At the Boltzmann transport in two models of scattering (r²SCAN's bands fitted to HSE06's, with spin-orbit coupling) level, LaScPd2Bi2 in R3m (temperature: 300, bands: hse06, doping: 20) shows a dual-sign Seebeck coefficient at 300 K of -76 μV/K. According to Boltzmann transport in two models of scattering (r²SCAN's bands fitted to HSE06's, with spin-orbit coupling), HfSeTe in P3m1 (temperature: 300, bands: hse06, doping: 20) has a dual-sign Seebeck coefficient at 300 K of 0.0 μV/K. According to Boltzmann transport in two models of scattering (r²SCAN's bands fitted to HSE06's, with spin-orbit coupling), ordered HfTe0.75Se1.25 in Pm (temperature: 300, bands: hse06, doping: 20) has a dual-sign Seebeck coefficient at 300 K of 249 μV/K. At the Boltzmann transport in two models of scattering (r²SCAN's bands fitted to HSE06's, with spin-orbit coupling) level, germanium(II) telluride (GeTe) in P6_3mc shows a dual-sign Seebeck coefficient at 300 K of 0.0 μV/K. At the Boltzmann transport in two models of scattering (r²SCAN's bands fitted to HSE06's, with spin-orbit coupling) level, the radium lead oxide Ra3PbO in P6_3/mmc (temperature: 300, bands: hse06, doping: 20) shows a dual-sign Seebeck coefficient at 300 K of 0.0 μV/K. At the Boltzmann transport in two models of scattering (r²SCAN's bands fitted to HSE06's, with spin-orbit coupling) level, the yttrium bismuth oxide Y2BiO2 in Cmce (temperature: 300, bands: hse06, doping: 20) shows a dual-sign Seebeck coefficient at 300 K of -9 μV/K. According to Boltzmann transport in two models of scattering (r²SCAN's bands fitted to HSE06's, with spin-orbit coupling), As2Ca2GeLa3N in Cmcm (temperature: 300, bands: hse06, doping: 20) has a dual-sign Seebeck coefficient at 300 K of 8 μV/K. According to Boltzmann transport in two models of scattering (r²SCAN's bands fitted to HSE06's, with spin-orbit coupling), Sn3Ge in Pmc21 (temperature: 300, bands: hse06, doping: 20) has a dual-sign Seebeck coefficient at 300 K of 22 μV/K.